DFT results

Compound & Space group & Case & Theory & Remark & Result \\
\hline
a-InGaZnO$_4$ & - & Zn atom (neighbours O at 1.93, 1.95, 1.98 and 2.03 Å; H at 1.80 Å; nearest metal Ga at 2.74 Å; 1.8 Å from the defect) at interstitial H (charge 0; as H on metal; nearest metals Zn at 1.8 Å, Ga at 2.5 Å, Ga at 2.6 Å, Ga at 2.8 Å and Zn at 2.9 Å) & HSE06 on r²SCAN geometries & a learned potential made the glass; the structure isn't a minimum in HSE06; this form is never the stable one in HSE06 & atomic s spin population ρ$_s$ in the PAW sphere -0.008 electrons; p-electron spin moment of the atom within its PAW sphere 0.005 electrons; spin-up minus spin-down d occupation in the atom's PAW sphere 0.057 electrons \\
gas-phase dissociation SiH3(NsBu2) → SiH2(NsBu2) + H & - & - & r²SCAN-D4//ωB97X-D3(BJ) & not checked against measurements & 0 K bond dissociation energy 3.56 eV \\
clean Si(001)-2×1, with one Ga atom just under the site & - & reaction SiH2Cl2(g) → SiHCl2* + H* (dissociative adsorption) at the two atoms of one dimer (bare Si and bare Si), 2.36 nm² cell & rev-vdW-DF2//r²SCAN+rVV10 & not checked against measurements & ΔE$_{ads}$ before reaction (negative if bound) -0.32 eV; overall reaction energy, from the separated reactants to the product -2.23 eV \\
reaction Zn(C2H5)(acac)* → Zn(acac)* + C2H5* on Mo(110) & - & acac: acetylacetonate & rev-vdW-DF2 & a reactant or product has no intact minimum & length of the breaking Zn-C bond in the transition state 2.25 Å; transition-state imaginary-mode wavenumber with immobile slab atoms, sign dropped 37 cm^-1; net Bader charge of the adsorbate at the transition state -1.54 e; zero-point vibrational energy correction to the forward reaction barrier -0.05 eV \\
CH$_3$CH(CH$_3$)NHCCH on Co/Si-terminated CoSi(100) & - & - & detailed balance with unit sticking on r²SCAN+rVV10//rev-vdW-DF2 & the same calculation in rev-vdW-DF2 missed its lab check on binding energies; the slab's lower magnetic state isn't used & log10 of the rate constant for desorption in s⁻¹ at 200 °C -13.7; log10 of the rate constant for desorption in s⁻¹ at 300 °C -8.0; log10 of the rate constant for desorption in s⁻¹ at 400 °C -4.1 \\
hexagonal SiC (4H, P6₃mc) containing 7.6×10²⁰ N atoms/cm³ in place of 1.56% of the Si atoms & - & periodic array of neutral dopants, site beside 4 C (quasi-cubic), at the undoped r2SCAN lattice, third-lowest competing form, site symmetry 3m & r2SCAN & not checked against measurements & energy relative to the preferred form with site symmetry m 0.45 eV; ⟨d$_{NN}$⟩ around N 1.770 Å; shortest bond length around N 1.716 Å; d$_{max}$(N–NN) 1.788 Å; distance of N from the ideal lattice position 0.03 Å; total magnetization per dopant atom 0.70 μ_B \\
gas-phase DEA pathway of Sb(CF$_3$)$_3$ with Sb(CF$_3$)$_2$⁻ as the ionic fragment and CF$_3$ as the neutral fragment & - & - & r²SCAN-D4//ωB97X-D3(BJ) & not checked against measurements & thermodynamic energy threshold E$_{thr}$ at 0 K -0.16 eV \\
one Ar atom + pristine monolayer graphene (free-standing) & - & - & r²SCAN+rVV10 & r2SCAN+rVV10 missed its lab check on the few such cases measured; bonds of the sheet break open & permeation transition-state energy relative to the gas phase 18.95 eV; ΔE‡ for passage through the sheet from the physisorption well 19.05 eV \\
gaseous SnHI2 & - & name: hydridodiiodotin & ωB97M-V//ωB97X-D3(BJ) & - & I 5p AO contribution to the excess-electron MO (optimized anion) 34 %; Sn 5p AO contribution to the excess-electron MO (optimized anion) 34 %; Sn 5s AO contribution to the excess-electron MO (optimized anion) 21 %; H 1s AO contribution to the excess-electron MO (optimized anion) 10 %; excess-electron orbital RMS radius (optimised anion) 2.4 Å \\
SiC (silicon carbide) & F$\bar{4}$3m, no. 216 & 1/2[1$\bar{1}$0](111) slip, shuffle set, 2% biaxial compressive strain in the slip plane & PBEsol on r²SCAN geometries & not checked against measurements & unstable stacking fault energy γ$_{usf}$ with in-plane relaxation also allowed 3221 mJ/m² \\
WO$_2$Br$_2$* → WOBr$_2$* + O* on W(110) & - & - & harmonic transition-state theory on optB88-vdW//rev-vdW-DF2 & the same calculation in rev-vdW-DF2 missed its lab check on barriers; a bond is so stretched that an adsorbate may be little more than its pieces; the barrier may be far too high, as the path may not begin at the reactant's lowest pose; no saddle, as the path falls straight to the products; further bonds break past the saddle & log10 of the forward rate constant in s⁻¹ at 200 °C 7.3; log10 of the forward rate constant in s⁻¹ at 300 °C 8.2; log10 of the forward rate constant in s⁻¹ at 400 °C 8.8 \\
HfO$_2$ in the tetragonal P42/nmc structure with Sc replacing 6.25% of the cations, charge-balanced by vacancies on 1.56% of the O sites & - & on a (001) polar-phase template at 0% epitaxial strain, in its own energetically favored orientation, one Hf$_{30}$Sc$_2$O$_{63}$ quasirandom configuration & r²SCAN+rVV10 & this method missed its lab check; the tetragonal cell is distorted, and is tetragonal only on average & orientationally averaged static dielectric constant, clamped cell 28.1; static κ normal to the film at fixed strain, in-plane fourfold axis 32.7; lowest principal static dielectric constant at constant strain 18.9; intermediate principal static dielectric constant at constant strain 32.1; largest principal static ε$_r$ at constant strain 33.2 \\
HfB$_2$ (hafnium diboride) & P6/mmm, no. 191 & vacancy-mediated migration of Cu, substituting for Hf, as a complex with a vacant Hf site & r2SCAN & - & net atomic charge of Cu from Bader analysis, lowest-energy state 0.35 e; magnetic moment of the copper atom in the minimum-energy configuration 0.0 μ_B; ground-state relaxation volume -3.4 Å^3; shortest Cu–B interatomic distance in the most stable configuration 2.12 Å \\
amorphous In-Zn oxide (In:Zn = 1:2) & - & O atom (neighbours Zn at 1.97 Å (which has 4 O), Zn at 2.14 Å (4 O), In at 2.25 Å (6 O), In at 2.34 Å (5 O), In at 2.62 Å (6 O); 2.53 Å from the defect) at interstitial H (charge 0; as H on metal; nearest metals Zn at 1.8 Å, Zn at 2.0 Å, In at 2.2 Å, Zn at 3.1 Å and Zn at 3.1 Å) & r2SCAN & a learned potential made the glass; the structure isn't a minimum in HSE06; this form is never the stable one in HSE06 & atomic s spin population ρ$_s$ in the PAW sphere 0.002 electrons; p-electron spin moment of the atom within its PAW sphere 0.078 electrons \\
an isolated pair of neutral H and O atoms & - & lowest electronic state found, relative to the separate atoms & scalar-relativistic CCSD(T) & not checked against measurements & E$_{int}$ at R = 0.25 Å 147.3 eV; E$_{int}$ at R = 0.3 Å 96.39 eV; E$_{int}$ at R = 0.35 Å 63.47 eV; E$_{int}$ at R = 0.4 Å 41.60 eV; E$_{int}$ at R = 0.45 Å 26.79 eV; E$_{int}$ at R = 0.5 Å 16.64 eV \\
HfSi$_2$ (hafnium disilicide) & Cmcm, no. 63 & Si vacancy (V$_\text{Si}$), mult. 4, site sym. m2m, lowest such form obtained & r²SCAN + dilute-defect thermodynamics with r²SCAN vibrations & this method missed its lab check on diffusion in compounds & base-10 logarithm of the equilibrium number of defects per lattice site at 400 °C in the stoichiometric compound -5.2; log10 c$_{eq}$ (per lattice site) at 400 °C, Hf-rich by 0.2 at.% -2.2; log10 c$_{eq}$ (per lattice site) at 400 °C, Si-rich by 0.2 at.% -6.7 \\
cyclo[C(C)CHCHCHCH]* → cyclo[C(C)CCHCHCH]* + H* on Rh(111) & - & - & harmonic transition-state theory on rev-vdW-DF2 & this method missed its lab check on barriers & log10 of the forward rate constant in s⁻¹ at 200 °C 3.0; log10 of the forward rate constant in s⁻¹ at 300 °C 4.9; log10 of the forward rate constant in s⁻¹ at 400 °C 6.2; log₁₀(k_−1/s⁻¹), reverse step, per site with θ = 1 for each reacting adsorbate, T = 300 °C 8.6 \\
gaseous Zr(OMe)4(OH2) & - & name: aquatetramethoxozirconium & ωB97X-D3(BJ) & - & Zr Hirshfeld charge 0.79 e; least positive Hirshfeld partial charge on a methoxide ligand -0.25 e; highest sum of Hirshfeld atomic charges within one methoxide ligand -0.21 e; Hirshfeld charge on the aqua ligand 0.15 e \\
polar orthorhombic (Pca21) Hf0.5Zr0.5O2 with La on 3.12% of the cation sites and F on 1.56% of the anion sites & - & stress-free, one quasi-random Zr16Hf15LaO63F cell & r²SCAN+rVV10 & - & effective coordination of O atoms 3.4; average bond length of O 2.142 Å; effective coordination of F atoms 2.9; average bond length of F 2.192 Å \\
gas-phase reaction cyclo[CH(SiCl3)CHCHCHCH] → cyclo[C(SiCl3)CHCHCHCH] + H & - & - & a collision-limit estimate on ωB97M-V//PBE0-D3(BJ) with Lindemann falloff & not checked against measurements & log₁₀ k$_{ub}$ (s⁻¹), upper bound at T = 300 °C and p(N$_2$) = 100 Pa -14.2 \\
amorphous Ga-Zn oxide (Ga:Zn = 1:1) & - & O atom (bonded to 3 Ga and 1 Zn at 1.81 to 2.32 Å), defect-free, quenched sample 1 & r²SCAN with semicore states & such values missed their lab check; a learned potential made the glass & C_Q (e²qQ/h) of ¹⁷O -3.14 MHz \\
the reaction Ir(acac)(CO)2(g) → Ir(s) + 13/4 C(s) + 2 CO2(g) + 7/4 CH4(g) & - & acac: acetylacetonate & RPBE//rev-vdW-DF2 & this method missed its lab check, putting depositions too far uphill & ΔE$_{elec}$ of reaction -2.17 eV; reaction free energy at 200 °C with each gas at 1 bar -3.81 eV; reaction free energy at 300 °C with each gas at 1 bar -4.12 eV; reaction free energy at 400 °C with each gas at 1 bar -4.43 eV \\
gas-phase dissociative electron attachment e⁻ + Ti(C5Me5)(OMe)2 → Ti(C5Me5)(OMe)⁻ + OCH3 & - & - & ωB97M-V//ωB97X-D3(BJ) & not checked against measurements; a ground state's spin is unsure & thermodynamic energy threshold E$_{thr}$ at 0 K 4.32 eV \\
H$_3$O⁺-mediated Si–O bond hydrolysis in Si(OSiH$_3$)$_3$–OSiH$_3$ (SiO$_2$ cluster model) in aqueous solution & - & microsolvated by 3 extra waters, 1 mol/L etchant, associative route & r²SCAN-D4/SMD//B3LYP-D4 & this method missed its lab check; the vibrations don't confirm a saddle; probably too high, as the hydronium must stay beside the bond & ΔG$_{TS1}$ relative to the sum of the isolated reactants (Si–O bond making, T = 25 °C) 98.8 kJ mol⁻¹ \\